| formula | symmetry | system | theory | remark | result |
|---|---|---|---|---|---|
| triclinic CuSiF6 | #2 | - | B3PW91 | - | maximum atom-resolved spin moment 0.858 μB |
| monoclinic MnGeSe4 | #10 | 2D sheet, 1 layer | rVV10 | - | E_vac − E_F 5.59 eV |
| hexagonal V2Ir3Pt3 | #187 | neutral Ir-on-Pt antisite defect (Ir_Pt), 24-atom cell | DFT-r2SCAN | - | mean outward NN displacement Δr around the defect -0.018 angstrom; largest host-atom relaxation distance 0.032 angstrom |
| rhombohedral NbMo6 | #148 | neutral O at an interstitial site (O_i), 35-atom cell | DFT-r2SCAN | - | largest host-atom relaxation distance 0.354 angstrom |
| chalcopyrite AgGaSe2 | I-42d | Hg substituting for Ag, 25% Hg | DFT (LDA) | - | calculated occupied-unoccupied gap 0.000 eV |
| rhombohedral Hf3TiS8 | #166 | - | PET-OMat-S+D3(BJ) (machine-learned potential) | - | enthalpy of formation -1.61 eV per atom |
| HfSe3 | P21/m | Mg substituting for Hf, 1 in 8 | MS0 | - | N(E) within ~0.4 eV of E_F 0.293 states/eV per atom |
| ScAsS | P4/nmm | - | DFT-PBEsol | without LO-TO splitting | maximum zone-center phonon frequency (no LO-TO splitting) 282 cm⁻¹ |
| monoclinic Sr2ZrSnO6 | #14 | Bi substitutional on Sn (Bi_Sn), 1 in 4 | DFT-HSE06 | - | calculated maximum bandgap in the neighbourhood of the Fermi energy 2.282 eV; calculated occupied-unoccupied gap 0.000 eV |
| SnSi6 | C2/m | neutral Si vacancy (site 4 of 6), 42-atom cell | HISS | doubtful | total spin magnetic moment of the cell 0.000 μB |
| Si2SSe3 | Cm | Sb substituting for Si, 12.5% Sb | rVV10 | doubtful: the k-mesh, or the interpolation on it, may be too coarse | total spin magnetic moment of the cell 0.333 μB; maximum atom-resolved spin moment 0.076 μB |
| cubic Mg3CdS4 | #215 | Ga substitutional on Cd (Ga_Cd), 1 in 8 | r²SCAN+D3(BJ)-ATM | - | substitution energy E_sub 1.48 eV |
| rhombohedral Te2Se | #160 | 2D sheet, 4 layers | DFT (LDA) | - | calculated E_gap 0.00 eV |
| tetragonal Ca2BeN2 | #139 | (100) slab, 3.5 Å film | DFT-PBEsol | - | electron affinity χ 1.41 eV |
| C15 TiCr2 | - | As substitutional on Cr (As_Cr), 1 in 16 | DFT-HSE06 | - | substitution energy E_sub -2.51 eV |
| VW3Cr2B4 | C2 | neutral B vacancy (site 1 of 3), 30-atom cell | DFT-HSE06 | - | N(E) within ~0.4 eV of E_F 0.320 states/eV per atom |
| VMoSi | - | slab cut parallel to the (10-10) plane, about 12 Å thick (on the ordered crystal's own axes), with Zr for the outermost V | HSE12 | - | E_vac − E_F 4.46 eV |
| tetragonal LaAu2Ge2 | #139 | Ag substitutional on Au (Ag_Au), 1 in 10 | r²SCAN+rVV10 | - | N(E) within ~0.4 eV of E_F 0.267 states/eV per atom |
| ZrAuGa2 | P4/mmm | neutral Ga vacancy, 32-atom cell, from the pure elements | DFT-HSE06 | doubtful: it includes the strain energy of another functional's geometry | E_f 1.78 eV |
| monoclinic V5Mo7 | #12 | (100) slab, 12.9 Å film | r²SCAN+SOC | doubtful: it includes the strain energy of another functional's geometry | E_surf 3.01 J/m2 |
| hexagonal SrNiO3 | #186 | (10-10) slab, 18.5 Å film | DFT-PBEsol | - | electron affinity χ 3.08 eV |
| rhombohedral Sr4IrO6 | #167 | Pb substitutional on Ir (Pb_Ir), 1 in 4 | DFT-HSE06 | - | calculated occupied-unoccupied gap 1.091 eV; total spin magnetic moment of the cell 3 μB; maximum atom-resolved spin moment 0.706 μB |
| TaRh2Zn | I4/mmm | Pt substituting for Rh, 1 in 16 | DFT (LDA) | - | N(E) within ~0.4 eV of E_F 0.352 states/eV per atom |
| Cu3Au-type VIr3 | - | Mg substitutional on vanadium (Mg_V), 1 in 8 | DFT-HSE06 | - | substitution energy E_sub 0.96 eV |
| ZnCdW2Se8 | P2 | - | revTPSS | - | N(E) within ~0.4 eV of E_F 0.416 states/eV per atom |
| tetragonal Ba2NiO4 | #139 | neutral O vacancy (V_O) (next to 1 Ni), 35-atom cell, from the pure elements | DFT-r2SCAN | - | E_f 0.45 eV |
| trigonal InSnCrF6 | #143 | - | r²SCAN+rVV10 | doubtful | net spin moment 0.33 Bohr magnetons per atom |
| monoclinic Pb6SnSe4Te3 | #8 | neutral Se-on-Pb antisite defect (Se_Pb) (site 4 of 6), 42-atom cell, from the pure elements | DFT (LDA) | doubtful | E_f 2.09 eV |
| TiZnGa | P63/mmc | - | DFT-PBEsol | - | softest optical mode frequency at q = 0 (negative if unstable) 54.10 cm⁻¹ |
| tetragonal Pd2Ni2GeSi | #99 | Co substitutional on Ni (Co_Ni), 1 in 8 | MACE-MPA-0 (machine-learned potential) | - | substitution energy E_sub 0.30 eV |
| tetragonal Ba2Ag3Se2S2 | #139 | (100) slab, 4.8 Å film | DFT-HSE06 | - | N(E) within ~0.2 eV of E_F 0.251 states/eV per atom |
| tetragonal RhPd2Cu9 | #123 | neutral Cu vacancy (V_Cu) (site 3 of 4), 48-atom cell, from the pure elements | DFT-r2SCAN | - | E_f 1.19 eV |